DFT results

YScF6 in Pmn21 was studied in r2SCAN meta-GGA, where its E_form equals -4.35 eV per atom.